DFT results

Within DFT-HSE06, an As vacancy in the interfacial region between Al₂O₃ and the Ga-terminated GaAs(001) substrate (d = 1.7 Å from interface 1 on the GaAs side, upper GaAs (001) face with cation termination contacting Al₂O₃, 4×Ga coordination) (remark: one site in one model; one charge is only metastable; the defect moves or rebonds away from this site; includes a wider rearrangement of the stack; not converged with the cell's size; this method missed its lab check) is found to have a vertical level above valence band of GaAs (charge +3 to +2) of -0.38 eV, a relaxation energy after the vertical transition (charge +3 to +2) of 0.05 eV and a mass-weighted displacement ΔQ between the charge states (+3/+2) of 1.8 amu^½ Å.

an H interstitial near the HfO₂/GaAs(110) interface (1.9 Å into the GaAs from interface 2, the lower (110) face of GaAs against HfO2, bonded to 1 As + 1 Ga at charge +1, bonded to 1 Ga at charge -1) was studied in DFT-HSE06 (remark: one site in one model; a metastable level; its depth differs with its charge; this method missed its lab check; includes rebonding), where its vertical level above valence band of GaAs (charge +1 to 0) equals 1.68 eV, its relaxation energy after the vertical transition (charge +1 to 0) equals 0.64 eV, its vertical level above valence band of GaAs (charge 0 to +1) equals -0.07 eV, its relaxation energy after the vertical transition (charge 0 to +1) equals 1.11 eV and its mass-weighted displacement ΔQ between the charge states (+1/0) equals 10.7 amu^½ Å.